Computed values

[rev-vdW-DF2] PH adspecies on the Si-terminated (011) surface of IrSi (cell axes b < a < c): shortest bond from adsorbate P to surface Si = 2.38 Å, shortest bond from adsorbate P to surface Ir = 2.39 Å, P-H bond length within the adsorbate = 1.44 Å